Ti3N2O [C2/m], at the lattice parameters of Ti3C2O
functional: r2SCAN
density of states within about 0.4 eV of the Fermi energy: 0.455 states/eV per atom
Hill shear modulus: 136.2 GPa
Hill-averaged Young's modulus: 338.9 GPa
VRH Poisson's ratio: 0.244
speed of sound (longitudinal, polycrystalline): 8.810 km s⁻¹
transverse acoustic velocity v_T in polycrystalline form: 5.127 km s⁻¹

AuAgF6 [P3]
functional: PBEsol
remark: doubtful: two programs disagree under PBEsol
ΔE relative to the R-3 configuration: 31.37 meV atom⁻¹

PtN2 [Pa-3]
functional: PET-MAD-S 1.6 (machine-learned potential)
volume: 9.4 Å³/atom

copper aluminate [Fd-3m], +1% [001] uniaxial strain, lateral dimensions fixed
functional: r2SCAN
density of states within about 0.4 eV of the Fermi energy: 0.408 states/eV per atom
spin polarization P close to the Fermi level: -96.72 %
maximum atom-resolved spin moment: 0.666 Bohr magnetons
E(ε) − E(0): -0.083 meV atom⁻¹
stress along the uniaxial loading direction (positive for tension): 1.249 GPa